{"formula": "amorphous In-Ga oxide (In:Ga = 1:5)", "case": "Ga atom (neighbours O at 1.84, 1.89, 1.96, 2.00 and 2.03 Å; nearest metal Ga at 3.07 Å; 2.43 Å from the defect) at interstitial H (charge +1; as a hydroxyl; nearest metals Ga at 2.3 Å, Ga at 2.4 Å, Ga at 2.5 Å, Ga at 2.8 Å and Ga at 3.4 Å)", "xc": "HSE06 ΔSCF on r²SCAN geometries", "remark": "not checked against measurements; a learned potential made the glass; includes a lasting rearrangement of the glass; without the cell's charged background, about 0.2 eV higher per unit of positive charge", "ΔBE(Ga 2p) relative to the Ga mean in the defect-free film [eV]": 0.23}
{"formula": "filled skutterudite LaOs4P12", "sg": "Im-3", "case": "r2SCAN structure", "xc": "PBEsol + Boltzmann transport with a constant relaxation time", "remark": "the same calculation in r2SCAN missed its lab check on Hall coefficients for a constant mean free path", "low-field ordinary Hall constant at 295 K (positive if hole-like) [×10⁻¹⁰ m³/C]": 15.1}
{"formula": "zinc-blende Si0.5Ge0.5", "sg": "No. 216", "case": "Nb_Si defect, an ordered alloy, net spin 0 μB at charge +1 and 1 μB at charge 0", "xc": "HSE06", "remark": "such energies were too low in their lab check", "vertical luminescence energy for conduction-band electron capture, initial defect charge +1 [eV]": 0.58, "vertical optical ionization energy, hole to the valence band, initial charge state +1 [eV]": 0.51}
{"formula": "monoclinic ZrO2", "case": "Re_Zr defect, net spin 1 μB at charge +2 and 2 μB at charge +1", "xc": "HSE06", "remark": "the host also self-traps holes; such energies were too low in their lab check", "vertical emission energy for radiative hole capture at charge state +1 [eV]": 1.05, "vertical optical ionization energy, hole to the valence band, initial charge state +2 [eV]": 3.04}
{"formula": "Ru(0001), with a quarter layer of O in hcp hollows (2×2)", "case": "surface Ru atom (bonded to 9 Ru, and to Cl of the adsorbate; 1.2 Å below the adsorbate-free surface's top heavy atom) beside intact adsorbed AlCl3, coverage 0.99 per nm²", "xc": "r²SCAN ΔSCF on r²SCAN+rVV10 geometries", "remark": "its lab check passed, but had no case like this", "Fermi-referenced Ru 3d5/2 XPS binding energy calibrated to a single measured peak [eV]": 279.66, "ΔBE(Ru 3d5/2) vs. the substrate peak [eV]": -0.34, "initial-state component of the Ru 3d5/2 binding energy shift with respect to the substrate line [eV]": -0.31, "final-state contribution to the Ru 3d5/2 core-level shift relative to the substrate peak [eV]": -0.03}
{"formula": "I2 stacking fault on (0001) in a random wurtzite Ga0.25Al0.75N alloy", "case": "without segregation", "xc": "PBEsol on r²SCAN geometries", "remark": "the same calculation in r2SCAN missed its lab check", "stacking fault energy [mJ/m²]": 126}
{"formula": "clean TiN(100)", "case": "reaction [C4H9O3P]H* + Ru(EtCp)(dmpd) → [C4H9O3P]Ru(EtCp)* + Hdmpd (Ru(EtCp)(dmpd) = (2,4-dimethylpentadienyl)(ethylcyclopentadienyl)ruthenium) at a full inhibitor layer of butylphosphonic acid (bound by BuPO3H2 → PC4H10O3* + ½ H2; 5.6 per nm²), 1.78 nm² cell, gas at 10 Pa", "xc": "transition-state theory on optB88-vdW//r²SCAN+rVV10", "remark": "not checked against measurements; from a constrained structure, not a true saddle; its electronic state is in doubt; with estimated vibrations", "kB T² d ln k/dT for the reaction from the adsorbed state at 250 °C [eV]": 8.70, "log10 of the rate constant from the adsorbed state in s⁻¹ at 250 °C": -70.2}
{"formula": "hydroxylated rutile SnO2(110), with 4.7 terminal OH and 4.7 bridging OH per nm²", "case": "surface O atom (bonded to 3 Sn; 1.8 Å below the surface's top heavy atom; one of 6 alike)", "xc": "PBEsol ΔSCF on r²SCAN+rVV10 geometries", "remark": "its lab check passed, but had no case like this", "O 1s binding energy (referenced to the vacuum level, calibrated to one measured line) [eV]": 536.26, "ΔBE(O 1s) vs. the substrate peak [eV]": 0.32}
{"formula": "[Cu(C6H5O7)(OH)(H2O)]²⁻ dissolved in water", "case": "square pyramidal, doublet, ligand bound by 1 alcohol OH and 2 carboxyl O, protonated at coordinated alcohol O; ligand, in any protonation state: citrate", "xc": "B3LYP-D4/C-PCM with 12 explicit outer waters", "avg. d(Cu–O_carboxyl) [Å]": 1.988, "mean bond length from Cu to the ligand's alcohol OH [Å]": 2.303, "mean Cu–OH bond distance [Å]": 1.929, "average Cu–OH₂ bond length [Å]": 2.025, "total number of HBs donated to the outer solvating waters": 2, "count of accepted hydrogen bonds from outer-sphere water": 10}
{"formula": "free pair of neutral technetium and iodine atoms", "case": "lowest electronic state found", "xc": "scalar-relativistic r²SCAN", "energy difference ΔE between the second-lowest and lowest electronic configurations found at a separation of 2 Å [eV]": 0.38, "energy difference ΔE between the second-lowest and lowest electronic configurations found at a separation of 2.2 Å [eV]": 0.29, "energy difference ΔE between the second-lowest and lowest electronic configurations found at a separation of 2.4 Å [eV]": 0.01}
{"formula": "amorphous-phase Ga2O3", "case": "O atom (bonded to 3 Ga; to 4 Ga without the defect; 3.82 Å from the defect) at an O vacancy holding one H (charge +1; as H on metal; the missing O was bonded to 3 Ga; nearest metals Ga at 1.8 Å, Ga at 1.8 Å, Ga at 2.6 Å, Ga at 3.1 Å and Ga at 3.4 Å)", "xc": "r2SCAN", "remark": "such values missed their lab check; a learned potential made the glass", "¹⁷O quadrupolar coupling constant C_Q [MHz]": -3.15, "electric field gradient asymmetry parameter": 0.82}
{"formula": "aqueous [ZrCl5(H2O)]⁻", "case": "octahedral, singlet", "xc": "B3LYP-D4/C-PCM with 12 explicit outer waters", "mean bond length ⟨Zr–Cl⟩ [Å]": 2.486, "average Zr–OH₂ bond length [Å]": 2.157, "total number of HBs donated to the outer solvating waters": 2, "count of accepted hydrogen bonds from outer-sphere water": 6}